{"formula": "Sn3Sb2Te6", "sg": "R-3m", "xc": "r2SCAN+rVV10", "density [g/cm3]": 6.37, "energy above the convex hull of competing phases [meV per atom]": 2, "cohesive energy per atom [eV/atom]": 3.00}
{"formula": "Au₄S", "sg": "No. 215", "case": "treated as non-magnetic", "xc": "r2SCAN+rVV10", "density [g/cm3]": 13.78, "cohesive energy per atom [eV/atom]": 3.62}
{"formula": "NaCaSb", "sg": "No. 189", "xc": "the relaxation of a second structure type (r2SCAN)", "DFT bandgap change ΔE_g on going to the ZrBeSi-type phase [eV]": -0.92, "volume difference of the ZrBeSi-type polymorph relative to the original structure [%]": -2.1}
{"formula": "Cr₂MnGe", "sg": "No. 40", "xc": "r²SCAN", "maximum on-site magnetic moment [Bohr magnetons]": 3.15, "magnetisation μ_0M [T]": 0.60, "magnitude of the spin polarisation P at the Fermi energy [%]": 39}
{"formula": "MgBe₈P₆", "sg": "No. 13", "xc": "HSE06", "calculated direct gap E_g^dir [eV]": 1.84}
{"formula": "NdMo₂O₇", "sg": "No. 63", "case": "(100) slab", "xc": "r²SCAN", "γ_surf [J/m2]": 0.08}
{"formula": "Y₂TiN₂", "sg": "No. 11", "xc": "r²SCAN", "volume [Å^3/atom]": 15.8}
{"formula": "InTi₂RuO₅", "sg": "No. 14", "xc": "r2SCAN+U", "E_f [eV/atom]": -2.47}
{"formula": "perovskite MnVO₃", "sg": "No. 62", "xc": "r²SCAN", "E_f [eV/atom]": -2.35}
{"formula": "Cu₅Se₃", "sg": "No. 4", "xc": "r2SCAN+rVV10", "E_f [eV/atom]": -0.15}
{"formula": "Ba₃Zn₃N₄", "sg": "No. 217", "xc": "r²SCAN", "E_f [eV/atom]": -0.24}
{"formula": "Ru₂TaIn", "sg": "No. 225", "xc": "HSE06", "calculated electronic band gap [eV]": 0.41}